* B on W's site in amorphous Ni55W45, mean over sites: DFT-r2SCAN (remark: not checked against measurements; a learned potential made the glass; only 1 site gave a value) substitution energy with bulk B and bulk W as reference states 0.92 eV
* monoclinic HfO2 [P21/c], complex formed by substitutional Sc on the Hf site and substitutional Sc on the Hf site (Sc_Hf–Sc_Hf), charge -1, spin 1/2, about C1 symmetry, nucleus: O with 2 Hf at 2.01 to 2.03 Å and 1 Sc at 2.15 Å, 2.77 Å from the atom with the most spin: PBEsol on HSE06 geometries (remark: this charge is never the stable one) ¹⁷O isotropic hyperfine coupling constant -2.36 MHz, axial component of the ¹⁷O hyperfine tensor, (A∥ − A_iso)/2 -7.75 MHz, oxygen-17 quadrupole coupling constant (QCC) 0.93 MHz, spin-up minus spin-down electron count in the atom's Voronoi cell 0.049 electrons
* rock-salt PbSe [Fm-3m], interstitial Cl atom (Cl_i): DFT-HSE06 (remark: a lower state may be missing; the guest may have taken a host atom's site; spin-orbit coupling matters here, and is left out; this method missed its lab check) transition level (+1/-1) above Ev 0.34 eV, transition level (+1/-1) below Ec 0.38 eV
* tetragonal P42/nmc Hf0.5Zr0.5O2 with Ba and Nb substituting 6.25% and 12.5% of the cations, respectively, fully relaxed, single Hf13Zr13Nb4Ba2O64 SQS: r²SCAN+rVV10 (remark: not checked against measurements; the tetragonal cell is distorted, and is tetragonal only on average; the cell is held, and may deform if free) mean optical dielectric constant 4.95
* h-BN [P63/mmc], N on B's site, at the measured lattice, charge -1, spin 1/2, about Cs symmetry, nucleus: B with 3 N at 1.44 to 1.46 Å, 4.45 Å from the atom with the most spin, mean of 2 alike: DFT-HSE06 (remark: a lower, rearranged state exists; in a test radical the isotropic part was over 25% off the all-electron value) a_iso(¹¹B) 1.65 MHz, dipolar hyperfine coupling T of ¹¹B (A∥ = a_iso + 2T) 0.38 MHz
* interstitial O near the interface of orthorhombic Hf0.5Zr0.5O2(100) on amorphous SiO2, 0.4 Å into the orthorhombic Hf0.5Zr0.5O2 from interface 1, bonded to 1 Hf + 2 O at charge +2, bonded to 1 Hf + 1 Si + 1 Zr at charge -2: HISS (remark: one site in one model; a metastable level in HSE06; the defect moves or rebonds away from this site; the same calculation in HSE06 missed its lab check) position of the +2/0 level above the valence-band top of orthorhombic Hf0.5Zr0.5O2 1.90 eV, position of the 0/-1 level above the valence-band top of orthorhombic Hf0.5Zr0.5O2 3.14 eV, position of the -1/-2 level above the valence-band top of orthorhombic Hf0.5Zr0.5O2 2.18 eV
* Ti diffusion along the [1-100] symmetric tilt boundary with a (11-22) boundary plane in hcp Ru: RPBE (remark: the same calculation in r2SCAN missed its lab check) activation energy for migration of the Ti–vacancy pair on Ru sites along [1-100] 1.89 eV, activation energy for migration of the Ti–vacancy pair on Ru sites along [11-2-3] 1.34 eV
* beryllium-doped wurtzite ZnO (25% of cation sites), uniform switching path through layered-hexagonal, (0001) film, ε_biax = -1%, one quasirandom Zn36Be12O48 cell: HSE06 on r²SCAN+rVV10 geometries (remark: not checked against measurements) ferroelectric switching energy barrier 254.1 meV per formula unit
* RuAl [Pm-3m], Cr migration by the vacancy mechanism, on Ru's site, paired with a vacancy of Ru: PBEsol on r²SCAN geometries (remark: not checked against measurements) solute–vacancy binding enthalpy at 0 K (positive when the pair is bound) 0.05 eV
* Si28B6P4O75 model of BPSG with three B and two P for every 14 Si, reaction Si-O + HCl → Si-Cl + H-O of one molecule with one Si-O bond, in the product state after cleavage of one typical Si–O bond (length 1.61 Å, Si–O–Si angle 150°, Si center bound to 4 O, departing O to 2 Si): r²SCAN+rVV10 (remark: the glass is a bond-switching model) leaving-group distance d(Si–O_lg) at the attacked Si 3.37 Å, interatomic distance from the attacked Si center to the Cl of the reacting molecule 2.02 Å, internuclear distance r from the transferred H to the Cl of the attacking molecule 2.76 Å, distance between the leaving O and the transferred H 0.96 Å
* fluorinated α-Al2O3(0001), with 15.3 bridging F per nm², then modified (O replaced by 2 F: 1.5 per nm²), recoil ejection of AlF2 from the surface, one run with AlF2 recoiling as a unit at an initial 11.42 eV along the outward normal, bound to the surface by 3 Al–F bonds, its Al starting 1.10 Å below the uppermost atom, 1.37 nm² supercell at 0 K: r²SCAN molecular dynamics AlF2 restoring force (t = 9.11 fs) 4.26 eV/Å, AlF2 restoring force (t = 19.09 fs) 4.33 eV/Å, AlF2 restoring force (t = 30.23 fs) 3.48 eV/Å, AlF2 restoring force (t = 43.05 fs) 2.63 eV/Å, AlF2 restoring force (t = 57.64 fs) 1.90 eV/Å, AlF2 restoring force (t = 76.83 fs) 1.12 eV/Å
* 4H-SiC, complex formed by substitutional Be on the Si site and substitutional Al on the Si site (Be_Si–Al_Si), 4H polytype, charge -1, spin 1, on the hexagonal site of Si and the hexagonal site of Si, about C1 symmetry: DD-PBE0 on HSE06 geometries (remark: such values missed their lab check; the ground state is unsure; not corrected for spin contamination) DSS 2172 MHz, magnitude of the zero-field splitting parameter E (spin-spin contribution only) 237 MHz
* amorphous multicomponent oxide with In, Ga and Zn cations in a mole ratio of 1:1:2, O atom (bonded to 2 Ga and 1 Zn; 2.63 Å from the defect) (the lower in coupling of 2 such) at an O vacancy with one H 3.7 Å away (charge -1; as H on metal; the missing O was bonded to 2 Ga and 1 Zn; the metals nearest to the vacant site are Zn at 1.4 Å, In at 1.9 Å, Zn at 2.3 Å, Ga at 3.0 Å and Zn at 3.3 Å): DFT-r2SCAN (remark: such values missed their lab check; a learned potential made the glass; metals trap two of the electrons, and in HSE06 such forms are almost never as stable as charge +1) ¹⁷O C_Q 4.84 MHz, electric-field-gradient (EFG) asymmetry η 0.13
* GaN(10-10) passivated with one NH2 group per top-layer Ga and one H atom per top-layer N, reaction N-GaMe2* + NH3 + NH3 → N-GaMe(NH2)* + CH4 + NH3 (co-reactant's ligand exchange; following N-H* + GaMe3 → N-GaMe2* + CH4; the grafted Ga is bonded to one N and one NH2 of the surface), computational cell spanning 0.99 nm^2: rev-vdW-DF2//r²SCAN+rVV10 (remark: not checked against measurements) energy of co-adsorbing both molecules before reaction, negative if bound -0.86 eV, E(separated products) − E(separated reactants) -0.10 eV, reaction energy from separated reactants to separated products at the most favorable site found -0.74 eV, E(adsorbed products before desorption) − E(separated reactants) -0.75 eV, desorption energy for both volatile products 0.64 eV
* entrance-channel complex of the protolysis RuF5(g) + (CH3)3CNH2(g) → Ru((CH3)3CNH)F4(g) + HF(g), spin-3/2 state: ωB97X-D3(BJ) entropy with respect to the infinitely separated reactants (298 K, 1 bar) -185.8 J/(mol K), Σq_Hirshfeld (atoms of reactant 1) -0.33 e, net spin population on the first reactant fragment 3.00
* α-Ga2O3 (R-3c) with F on 4.17% of the O sites (2.6×10²¹ cm⁻³), periodic array of neutral dopants, at the undoped r2SCAN lattice, no spin-orbit coupling: TASK on r²SCAN geometries (remark: not checked against measurements) VBM energy of the doped crystal relative to the pristine VBM, after alignment at the host cores -0.081 eV, unfolded weight at the valence band edge Ev 90 %, F-projected weight of the valence-band edge 0.2 %, conduction-band shift ΔEc relative to the undoped crystal, aligned at the host cores -0.231 eV, retained spectral weight at the conduction band minimum (CBM) 99 %, F share of the CB edge 1.0 %